O2(ads) → 2 O(ads) on the Rh(111) surface with a preadsorbed MeCp coverage of 1.9 nm⁻², 1.57 nm² cell
functional: rev-vdW-DF2
d_TS(O–O) of the breaking bond: 1.65 angstrom
TS imaginary mode frequency with a frozen slab (absolute value): 393 cm^-1
net charge on the adsorbate at the saddle point (Bader partitioning): -0.97 e
zero-point energy correction to the forward activation energy: -0.03 eV

the reaction O2* → 2 O* on Si-terminated Mo3Si(110) precovered with 17.0 O per nm², 1.35 nm² cell
functional: rev-vdW-DF2
remark: the layer has a lower arrangement that the search missed; the surface itself rearranges; counts from the reactant's rearranged layer; the search may have missed a lower arrangement of the layer; may include a further rebuilding of the surface
d_TS(O–O) of the breaking bond: 1.97 angstrom
TS imaginary mode frequency with a frozen slab (absolute value): 349 cm^-1
net charge on the adsorbate at the saddle point (Bader partitioning): -1.87 e
zero-point energy correction to the forward activation energy: -0.03 eV